Computed values

When the gas-phase dissociative ionization e⁻ + ZrCl3(OEt) → ZrCl3 + OEt⁺ (rearranged) + 2 e⁻ is calculated with PBE0-D3(BJ)//ωB97X-D3(BJ) (remark: not checked against measurements), the Eth (thermochemical, 0 K) is 11.23 eV.
When a pair made of arsenic on the silicon site and carbon on the silicon site (As_Si–C_Si) in low quartz (SiO2) (charge 0, spin 1/2, about C1 symmetry, nucleus: O with 1 Si at 1.62 Å and 1 As at 1.81 Å, 1.81 Å from the atom with the most spin) is calculated with r2SCAN on HSE06 geometries (remark: this charge is never the stable one), the ¹⁷O quadrupole coupling constant is -6.44 MHz and the Voronoi atomic spin population ρ is 0.205 electrons.
When substitutional Ge at the Mo site 5.0 Å below the Si-terminated (112) surface of tetragonal MoSi2 is calculated with rev-vdW-DF2, the vertical offset of Ge above the highest atoms of the clean substrate is -4.81 angstrom, the Ge displacement from the ideal lattice site is 0.25 angstrom, the nearest Ge–Si separation is 2.61 angstrom, the nearest Ge–Mo separation is 3.02 angstrom, the Bader net atomic charge Q(Ge) is -0.08 e and the maximum host-atom displacement Δr_max is 0.42 angstrom.
We ran r²SCAN on a Ga atom (bonded to 4 O; 3.52 Å from the defect) at interstitial H (charge -1; as H on metal; nearest metals In at 1.7 Å, Ga at 2.8 Å, Ga at 3.5 Å and Zn at 3.7 Å) in a-InGaZnO4 at a low density of 4.75 g/cm³ (remark: not checked against measurements; a learned potential made the glass; usually not the lowest form at this charge; without the cell's charged background, about 0.2 eV higher per unit of positive charge; with the core hole its sign may differ) and found that its initial-state Ga 1s core-level shift (CLS) from the mean Ga binding energy in the defect-free film is 0.46 eV and its initial-state Ga 1s core-level binding energy shift relative to the same atom in the defect-free structure is -0.08 eV.
We ran harmonic transition-state theory on RPBE//rev-vdW-DF2 on the reaction Rh(acac)(cod)* + O* → Rh(acac)* + cyclo[CH(O)CH2CH2CHCHCH2CH2CH]* on Rh(211) (acac: acetylacetonate, cod: 1,5-cyclooctadiene) (remark: the saddle is only one stage's, and another may be higher; a much lower path may exist; DFT didn't follow the whole path) and found that its lg(kf/s⁻¹) at 200 °C, site-normalised, unit coverages is -24.1, its lg(kf/s⁻¹) at 300 °C, site-normalised, unit coverages is -17.7, its lg(kf/s⁻¹) at 400 °C, site-normalised, unit coverages is -13.3 and its log10 of the reverse rate constant in s⁻¹ at 300 °C, per site at unit coverages is -20.4.
We ran r2SCAN+rVV10 on wurtzite GaN with Ca on 12.5% of the cation sites and Sn on 12.5% of the cation sites (stress-free, one quasi-random Ga36Ca6Sn6N48 cell) and found that its volumetric mass density is 5.743 g cm⁻³, its effective frequency of polar phonons polarised perpendicular to c is 503 cm^-1 and its c-axis effective polar phonon wavenumber is 473 cm^-1.
When the reaction AlH3(NMe3) → AlH2(NMe3)* + H* (AlH3(NMe3) = trihydrido(trimethylamine)aluminium) on Cu (111), bare (supercell area of 0.88 nm²) is calculated with r2SCAN+rVV10 (remark: not checked against measurements), the annealed-surface reaction energy, separated reactants to adsorbed products is -2.16 eV.
When gaseous ZrCl4(AsH3) (name: (arsine)tetrachlorozirconium) is calculated with binary-encounter-Bethe (BEB) theory on Hartree-Fock orbitals with an ωB97M-V threshold (remark: not checked against measurements; Hartree-Fock's electronic state may differ from DFT's), the peak value of the total electron ionisation cross-section Q_ion is 20.2 Å² and the electron energy at the ionization cross section maximum is 70 eV.
When one He atom in hydrogenated amorphous silicon carbonitride (SiCN:H) with 39% H (modelled as Si36N22C28H54) (at one cell's bottleneck, centred 1.88 Å from the nearest atom of the undisturbed glass, closest contact He to H 2.17 Å) is calculated with rev-vdW-DF2 on r2SCAN+rVV10 geometries (remark: not checked against measurements; the glass is a bond-switching model), the percolation barrier for permeation through the glass, measured from the free gas is 0.13 eV and the percolation barrier for diffusion through the glass, measured from the deepest site is 0.17 eV.
When the gas-phase reaction SiH2 → SiH + H is calculated with a collision-limit estimate on PBE0-D3(BJ) (remark: not checked against measurements), the upper bound on log10(k∞/s⁻¹) at 200 °C is -17.5, the upper bound on log10(k∞/s⁻¹) at 300 °C is -11.6 and the upper bound on log10(k∞/s⁻¹) at 400 °C is -7.5.
We ran RPBE ΔSCF on r2SCAN+rVV10 geometries on an F atom (bonded to W; F-W 1.88 Å) of intact adsorbed WF6 on clean NiAl(110) (surface concentration Γ = 1.08 nm⁻²) (remark: not checked against measurements; partly dissociated, with a bond stretched by over 18%; may be in another magnetic state; at best metastable, as a reacted form is lower) and found that its F 1s XPS chemical shift referenced to F bonded to W in the free WF6 molecule after addition of the adsorbate-free surface's work function is -4.68 eV.
We ran r²SCAN on polar orthorhombic (Pca21) Hf0.5Zr0.5O2 with Gd on 6.25% of the cation sites and compensating vacancies on 1.56% of the O sites ((111) film at 0% biaxial strain, one quasi-random Hf15Zr15Gd2O63 cell, lowest unconstrained path found for polarization reversal in 32 formula units) (remark: not checked against measurements) and found that its energy barrier to polarisation reversal, ΔEb is 39.9 meV per formula unit.
We ran HSE06 on r2SCAN geometries on an O atom (bonded to 2 Ga and 1 Zn at 1.81 to 2.02 Å) in amorphous ternary oxide containing gallium and zinc in a mole ratio of 5 to 1 (defect-free, melt-quenched sample 2) (remark: such values missed their lab check; a learned potential made the glass) and found that its nuclear quadrupole coupling constant C_Q of ¹⁷O is 6.34 MHz.
When a SrVO3/t-BaTiO3 (P4mm)/SrVO3 (001) junction with SrO-terminated electrodes at zero bias (short circuit) (monodomain ferroelectric of 17 cation planes with TiO2 terminations, cubic-perovskite-type SrVO3 epitaxially strained to it, atomically sharp interfaces) is calculated with PBEsol with a finer k-mesh on r2SCAN+rVV10 geometries (remark: the same calculation in r2SCAN+rVV10 missed its lab check; sensitive to spin; carriers spilled into the film in r2SCAN+rVV10, so barriers and fields reflect a pinned band edge, not the interface; includes any change in the interface's bonding), the electron barrier change ΔΦn upon polarization switching (away from the electrode minus toward it) is 0.49 eV.
When the aqueous conversion of [Ni(C2H3O2)(OH)(H2O)4] (octahedral, triplet, ligand bound by 1 carboxyl O) to [Ni(C2H3O2)(OH)(H2O)3] (octahedral, triplet, ligand bound by 2 carboxyl O) (balanced by liquid water; ligand, in any protonation state: acetate) is calculated with ωB97M-V/SMD//B3LYP-D4 with 12 explicit outer waters and a learned potential's vibrations (remark: not checked against measurements; unsure by about 10 kJ/mol), the ΔG⦵ at 25 °C is 21.0 kJ/mol.
We ran PBEsol ΔSCF on r2SCAN geometries on a pair made of the nitrogen interstitial and the nitrogen interstitial (N_i–N_i) in diamond cubic Si (charge 0, atom: Si with 4 Si at 2.31 to 2.36 Å, 3.3 Å from the defect) (remark: such values missed their lab check; one k-point can split like atoms by about 0.3 eV; the frozen core may make Si's shifts 10 to 20% too large) and found that its Si 2p BE shift vs. pristine crystal is -0.21 eV.
When the reaction NbHCp2* → NbCp2* + H* on Si-terminated NbSi2(10-12) is calculated with harmonic transition-state theory on r2SCAN+rVV10//rev-vdW-DF2 (remark: the same calculation in rev-vdW-DF2 missed its lab check on barriers; the surface itself rearranges; the barrier may be far too high, as the path may not begin at the reactant's lowest pose), the log₁₀ of the forward rate constant kf (s⁻¹) at 200 °C is 4.3, the log₁₀ of the forward rate constant kf (s⁻¹) at 300 °C is 5.9, the log₁₀ of the forward rate constant kf (s⁻¹) at 400 °C is 7.0 and the log10 of the reverse rate constant in s⁻¹ at 300 °C, per site at unit coverages is 3.3.
When O on N's site in a stack of amorphous ZrO2 between TiN(001) electrodes (4.2 Å deep in the electrode from interface 1, site with 6 Ti nearest neighbours, areal density 8.6×10¹³ cm⁻²) is calculated with PBEsol (remark: one site in one model; not checked against measurements), the E^f at EF of the metal electrode, vs. O2 and N2 molecules is -1.66 eV.
We ran PBEsol on rescaled r2SCAN geometries on O bound to the N vacancy in TiN (Fm-3m, No. 225) (O adjacent to 6 Ti, relative to the defect-free crystal and gas-phase O2, pure N as reservoir for the removed N) (remark: not checked against measurements) and found that its E_sol (no ZPE) is -1.52 eV and its ZPE-corrected solution energy (ZPE from r2SCAN) is -1.50 eV.
When the gas-phase reaction ZnMe2(SMe2) → ZnMe2 + Me2S is calculated with PBE0-D3(BJ), the Zn-S bond distance to the departing ligand in the reactant complex is 2.801 angstrom, the total Mayer-Wiberg bond order to the leaving ligand is 0.07, the reciprocal of the compliance constant of the bond that breaks is 13 N/m, the total Bader charge of the departing ligand in the reactant complex is 0.06 e and the electronic bond dissociation energy without fragment relaxation is 36 kJ/mol.
We ran transition-state theory on ωB97M-V//r2SCAN+rVV10 on MoOF4 adsorbed on a-Al2O3 slab with 7.2 surface OH per nm² (A = 1.11 nm², P = 10 Pa) (remark: not checked against measurements; one patch of a glass that a learned potential made; the reference surface relaxed to a lower form; the slab has a lower form) and found that its log₁₀ of the equilibrium fractional surface coverage of the undissociated molecule at 250 °C, reactions excluded is 0.0.
When the band of the bend of NH bonded to two Si (one mode per cell) at the reacting site after the step N-MoF5* + NH3 → N-MoF4(NH2)* + HF (earlier: MoF6 binds at N-H and loses F as HF; one surface proton had also moved) on β-Si3N4(0001) with surface densities of 6.0 nm⁻² for NH2 and 6.0 nm⁻² for NH (simulation cell of 1.5 nm²) is calculated with rev-vdW-DF2 (remark: such values missed their lab check in r2SCAN+rVV10; the product may have lower forms), the band position (harmonic approximation) is 1150 cm^-1.
We ran r2SCAN+rVV10 on the reaction BuPO3H2 → O2P(OH)Bu* + H* (by O-H scission, on the surface's metal atoms; BuPO3H2 = butylphosphonic acid) on bare cubic TaN(100), distorted (1.54 nm² cell) (remark: this method missed its lab check on barriers; a structure isn't fully relaxed; the adsorbed molecule has all but reacted; the ideal slab's distortion is peculiar to this cell) and found that its activation barrier from the adsorbed state is 0.88 eV.
When C11b Ni2Ta (cell and coordinates from the r²SCAN meta-GGA) is calculated with HSE06 (remark: the lattice has imaginary phonons at 295 K in one or more functionals), the average Fermi velocity is 6.36 ×10⁵ m/s.